Calculated properties

TaHf2C3 [P-3m1, #164]
functional: PET-MAD-S 1.6 (machine-learned potential)
lowest Γ-point phonon frequency excluding acoustic modes (imaginary reported as negative): 93.89 cm-1

1T-TaS2 [P-3m1], at 4 GPa
functional: PBE+D3(BJ)
lowest Γ-point phonon frequency excluding acoustic modes (imaginary reported as negative): 241.9 cm-1

C-type La2O3
functional: r²SCAN+D3(BJ)
lowest Γ-point phonon frequency excluding acoustic modes (imaginary reported as negative): 74.68 cm-1

Pb2Si2CGe3 [Amm2]
functional: PET-OMat-S (machine-learned potential)
lowest Γ-point phonon frequency excluding acoustic modes (imaginary reported as negative): 15.45 cm-1